Simulation summary

Formula, Symmetry, Functional, Result
SnZnSeTe, P63mc, RS-DDH, calculated VBM–CBM gap 1.05 eV
PbMg4Te2SSe2, Cm, PET-OMAD-S (machine-learned potential), bulk elastic modulus 53 GPa